First-principles data

1. CdBa<sub>2</sub>Se<sub>3</sub> in Pnma: r²SCAN+rVV10 calculated band-gap energy 2.14 eV
2. In<sub>2</sub>Te<sub>5</sub>(II) in C2/c: the study of doping limits (r²SCAN+rVV10, against HSE06's band edges) depth of the n-type pinning level below the bottom of the conduction band 0.29 eV
3. Ag2ZnIn2S5 in C2, (42-1) surface: DFT-r2SCAN surface energy σ 0.49 J/m^2
4. AuSiP in R3m: r²SCAN+rVV10 formation energy -0.21 eV/atom
5. Ga<sub>2</sub>Ni<sub>4</sub>Ti<sub>3</sub> in P-3m1: DFT-r2SCAN atomic volume 12.8 Å³ per atom
6. MoNb<sub>5</sub> in C2/m: r²SCAN+rVV10 rigidity modulus 33 GPa, Young's modulus 93 GPa
7. In<sub>4</sub>PbTe<sub>7</sub> in Pmn2<sub>1</sub>: DFT-r2SCAN atomic volume 39.4 Å³ per atom
8. YIrO4 in P21/c: DFT-r2SCAN formation energy -2.11 eV/atom
9. TlMg<sub>8</sub> (411) surface in I4/mmm: DFT-r2SCAN work function Φ 3.73 eV
10. IrNiCa in Imma: DFT-r2SCAN atomic volume 16.4 Å³ per atom
11. HfAgRbTe<sub>3</sub> (210) surface in P2<sub>1</sub>/m: r²SCAN+rVV10 surface energy σ 0.42 J/m^2
12. LuFe4B in P6/mmm: DFT-r2SCAN formation energy -0.19 eV/atom
13. Zn<sub>16</sub>Se<sub>15</sub>Br in Cm: DFT-PBEsol formation energy -0.62 eV/atom
14. ZnCo<sub>2</sub>Si in P4/mmm: DFT-PBEsol atomic volume 10.8 Å³ per atom
15. Fe<sub>4</sub>Zr<sub>3</sub>Si<sub>4</sub> (011) surface in Immm: r²SCAN+rVV10 work function Φ 3.85 eV
16. Mo<sub>2</sub>VO<sub>6</sub> (211) surface in P4<sub>2</sub>/mnm: r²SCAN+U+rVV10 surface energy σ 1.47 J/m^2